optB88-vdW run on kesterite-type Cu2ZnGeSe4 (remark: doubtful: it includes the strain energy of another functional's geometry) finished: ΔE_f = -0.28 eV/atom
DFT (PBEsol) run on cubic Hg3BeS4 (space group P-43m) finished: theoretical direct band gap = 0.617 eV
DFT (r2SCAN) run on calcite-type indium borate (space group R-3c), +1% [1-100] uniaxial strain finished: average transverse strain = -0.358 %
DFT (PBEsol) run on monoclinic CoZr4Se8 (space group C2/m) finished: ΔE_f = -1.22 eV/atom
DFT (r2SCAN) run on monoclinic C4H14Br2CoN2O6 (space group P2_1/c) finished: K_0 = 13 GPa
r2SCAN+D3(BJ) run on monoclinic SbS (space group C2/m) finished: electronic DOS in a window of about ±0.2 eV centered on the Fermi energy = 0.092 states/eV per atom
PET-OMat-S (machine-learned potential) run on hexagonal FeCr3 (space group P6_3/mmc) finished: lowest ω_opt(Γ) (< 0 if imaginary) = -125.8 cm⁻¹
optB88-vdW run on Mg4Hf4Cu3AgAu4 (space group P-43m), on the lattice of Mg4Hf4Cu3AgZn4 (remark: doubtful) finished: electronic DOS in a window of about ±0.4 eV centered on the Fermi energy = 0.444 states/eV per atom
r2SCAN+rVV10 run on monoclinic SnGe2Br6 (space group C2/m) finished: ρ = 4.443 g/cm3, nearest-neighbor distance averaged over all atoms = 2.820 Å, unit-cell parameter a = 17.27 Å, unit cell dimension b = 4.079 Å, length of lattice vector c = 8.017 Å, β angle of the conventional unit cell = 100.3 degrees
DFT (r2SCAN) run on orthorhombic TaNb2TiSi4 (space group Pmm2), fixed TiMo2TaSi4 cell (remark: doubtful) finished: electronic DOS in a window of about ±0.2 eV centered on the Fermi energy = 0.403 states/eV per atom
DFT (r2SCAN) run on MoWO6 (space group P4mm), -2% biaxial strain in the (001) plane (remark: without LO-TO splitting) finished: highest Γ-point phonon frequency = 1087 cm⁻¹
DFT (PBEsol) run on tetragonal Ga2NbV2 (space group P4/mbm), -2.4% [110] uniaxial strain finished: average volume per atom = 14.5 Å³/atom